Within HSE12s, ordered Sc2LiAl1.5Ga0.5 (space group #38) is found to have an electronic density of states near the Fermi level (within about 0.4 eV) of 0.583 states/eV per atom and an alloy formation enthalpy from the P4/mbm parent compounds Sc2LiGa2 and Sc2LiAl2 of 0.871 meV per atom. Within DFT-HSE06, the Cd_Bi defect in ZrPd6Bi (space group #123) (substitution level 1/4) is found to have an electronic density of states near the Fermi level (within about 0.4 eV) of 0.236 states/eV per atom. Zr4Ru3PtGe4 (space group #6) was studied in DFT-PBEsol, where its electronic density of states near the Fermi level (within about 0.4 eV) equals 0.555 states/eV per atom and its alloy formation enthalpy from the Pnma parent compounds ZrRuGe and ZrPtGe equals -5.779 meV per atom. Within DFT-HSE06, the v_Ge^0 defect in Y3PtAl3Ge2 (space group #189) (27 atoms/cell) is found to have an electronic density of states near the Fermi level (within about 0.4 eV) of 0.303 states/eV per atom.